{"compound": "InAlSbAs", "space_group": "P3m1", "method": "r2SCAN+D3(BJ)-ATM", "atomic volume [Å3/atom]": 28.5}
{"compound": "(010) TiMo surface", "space_group": "Cmmm", "system": "film 6.9 angstroms in thickness", "method": "r²SCAN", "theoretical bandgap [eV]": 0.00}
{"compound": "CaAgAs", "space_group": "P-62m", "method": "r2SCAN+rVV10", "formation energy from the elements [eV/atom]": -0.90}
{"compound": "HfZrSe4", "space_group": "I-4m2", "system": "neutral vacancy on the zirconium sublattice, periodic cell with 30 atoms", "method": "HSE06", "remark": "doubtful: the moment doesn't fit the electron count, so bands are partly filled on this k-mesh", "theoretical largest energy gap near the Fermi level [eV]": 0.382, "theoretical energy separation between the highest filled and lowest empty states [eV]": 0.000, "net spin magnetization integrated over the cell [Bohr magnetons]": 2.25, "largest local spin magnetic moment μ_spin [Bohr magnetons]": 0.264}
{"compound": "CrTe", "system": "(10-10) film, about 10 Å thick, with S for the outermost Te", "method": "r2SCAN+rVV10", "magnetic moment per atom [μB/atom]": 2.00}
{"compound": "A15 Nb3Ge", "space_group": "Pm-3n", "system": "neutral Nb vacancy, 32-atom cell, Nb-rich", "method": "PBEsol", "ΔEf [eV]": 1.98}
{"compound": "khatyrkite (Al2Cu)", "system": "(101) surface, film 3.8 angstroms in thickness", "method": "WC", "density of electronic states g(E) within roughly 0.2 eV on either side of the Fermi level [states/eV per atom]": 0.524}
{"compound": "(100) rutile vanadium(IV) oxide surface", "space_group": "P4_2/mnm", "system": "film 6.8 angstroms in thickness", "experiment": "VO2 (P21/c): work function = 4.81 eV", "method": "LDA", "remark": "doubtful", "WF [eV]": 5.64}
{"compound": "CuAl7", "space_group": "R-3m", "system": "neutral vacancy on the aluminum sublattice (site 3 of 4), aluminum-rich, 32 atoms/cell", "method": "MACE-MPA-0 (machine-learned potential)", "ΔEf [eV]": 0.73}
{"compound": "MgTlH3", "space_group": "Pm-3m", "system": "cadmium substituting for thallium, 1 out of 8", "method": "WC", "remark": "doubtful", "net spin magnetization integrated over the cell [Bohr magnetons]": 0.378, "largest local spin magnetic moment μ_spin [Bohr magnetons]": 0.120}
{"compound": "(101) Ta2Co surface", "space_group": "I4/mcm", "system": "film 3.9 angstroms in thickness", "method": "PBE", "mean NN distance [Å]": 2.382, "separation of the film's two opposite outermost atomic planes [Å]": 2.067, "minimum interatomic distance [Å]": 2.337}
{"compound": "(110) zinc-blende gallium monophosphide surface", "space_group": "F-43m", "system": "film 11.7 angstroms in thickness", "experiment": "electron affinity = 3.45 eV (single crystal, (110) face, cleaved surface, approximate preliminary value, photoemission)", "method": "HSE06@PBE", "electron affinity χ [eV]": 3.90}
{"compound": "MnZnPCl", "space_group": "R3m", "system": "sheet, 3 layers", "method": "PBE+D3(BJ)", "remark": "not the ground state", "theoretical bandgap [eV]": 0.00}
{"compound": "hafnium(IV) sulfide", "space_group": "P6_3/mmc", "experiment": "HfS2 (hexagonal, P-3m1): density = 6.03 g/cm³ (theoretical density)", "method": "rev-vdW-DF2", "cell length a [Å]": 3.513, "unit-cell edge length c [Å]": 12.33, "mass density [g/cm3]": 6.114, "mean NN distance [Å]": 2.562, "mean interlayer d-spacing [Å]": 6.165}
{"compound": "VWGe2Si2", "space_group": "Cmmm", "method": "WC", "density of electronic states g(E) within roughly 0.2 eV on either side of the Fermi level [states/eV per atom]": 0.351}
{"compound": "SnGeSi4", "space_group": "Imm2", "method": "PBEsol", "polycrystalline shear modulus in the Voigt-Reuss-Hill approximation [GPa]": 49.94, "E_VRH [GPa]": 123.3, "VRH Poisson's ratio": 0.235, "calculated Vickers hardness (empirical relation) [GPa]": 7.541, "longitudinal wave velocity of the polycrystalline aggregate [km/s]": 6.221}
{"compound": "indium mononitride", "system": "(11-20)-oriented slab, thickness ≈ 7 Å", "method": "PBE0@PBE", "valence band maximum below the vacuum level [eV]": 6.33}
{"compound": "(0001) beta-trigermanium tetranitride surface", "space_group": "P6_3/m", "system": "film 7.7 angstroms in thickness", "method": "revPBE+D3(BJ)", "remark": "doubtful: it includes the strain energy of another functional's geometry", "E_surf [J/m2]": 2.33}
{"compound": "GeSiCSn", "space_group": "R3m", "system": "bismuth substituting for germanium (3-fold site), 1 out of 8", "method": "LDA", "energy of substitution [eV]": 1.65}
{"compound": "SiC7", "space_group": "P-42m", "system": "neutral C vacancy (site 2 of 3), under -1% of biaxial strain in the (001) plane, 32-atom cell, C-rich", "method": "PET-OMat-S (machine-learned potential)", "ΔEf [eV]": 3.25}
{"compound": "Nb4Co4Sn3Pb", "space_group": "P-43m", "system": "bismuth substituting for tin, 1 out of 6", "method": "LDA", "theoretical largest energy gap near the Fermi level [eV]": 0.988, "theoretical energy separation between the highest filled and lowest empty states [eV]": 0.000}
{"compound": "InAlO3", "space_group": "R-3c", "method": "LDA", "theoretical bandgap [eV]": 1.77}
{"compound": "MoW2O9", "space_group": "Cmmm", "method": "r²SCAN", "formation energy from the elements [eV/atom]": -2.16}
{"compound": "YScAl4N6", "space_group": "Pm", "method": "r²SCAN", "hole eff. mass (directional harmonic avg.) [mₑ]": 0.697, "mixing enthalpy with respect to P2/m YSc5N6 and P2/m YAl5N6 [meV per atom]": 75.19}